PBEsol on r²SCAN+rVV10 geometries run on perovskite SrTiO₃:Ba (3 Ba_Sr per 4 f.u.), lowest arrangement found, (001) film at -1% biaxial strain, space group Pm, pseudocubic axes a ≤ b (remark: not checked against measurements; functionals give different space groups; for one orientation of the dopants) finished: mean Born effective charge of Ba along a = 2.76 e, mean Born effective charge of Ba along b = 2.76 e, mean Born effective charge of Ba along c = 2.83 e, mean Born effective charge of Sr along a = 2.58 e, mean Born effective charge of Sr along b = 2.58 e, mean Born effective charge of Sr along c = 2.65 e
PBEsol on r²SCAN+rVV10 geometries run on 8-formula-unit perovskite BaTiO₃ cell containing 1 Y and 1 Ta in place of Ti atoms, most stable configuration found, fully relaxed, monoclinic Cm, pseudocubic a ≤ b ≤ c (remark: not checked against measurements) finished: mean Born effective charge of Ba along a = 2.76 e, mean Born effective charge of Ba along b = 2.76 e, mean Born effective charge of Ba along c = 2.84 e, mean Born effective charge of Ti along a = 5.86 e, mean Born effective charge of Ti along b = 5.86 e, mean Born effective charge of Ti along c = 5.16 e
PBEsol on r²SCAN+rVV10 geometries run on Ruddlesden-Popper Ba2TiO4, (001) film at +2% biaxial strain, space group Cmcm, the ideal Ruddlesden-Popper cell's axes a ≤ b (remark: not checked against measurements) finished: mean Born effective charge of Ba along a = 2.66 e, mean Born effective charge of Ba along b = 2.66 e, mean Born effective charge of Ba along c = 2.93 e, mean Born effective charge of Ti along a = 5.65 e, mean Born effective charge of Ti along b = 5.65 e, mean Born effective charge of Ti along c = 4.97 e
PBEsol on r²SCAN+rVV10 geometries run on perovskite BaTiO₃:Sn (6 Sn_Ti per 8 f.u.), one quasi-random supercell, stress: none, space group: P4mm, pseudocubic axes: a ≤ b ≤ c (remark: not checked against measurements) finished: mean Born effective charge of Ba along a = 2.77 e, mean Born effective charge of Ba along b = 2.77 e, mean Born effective charge of Ba along c = 2.80 e, mean Born effective charge of Sn along a = 4.64 e, mean Born effective charge of Sn along b = 4.64 e, mean Born effective charge of Sn along c = 4.48 e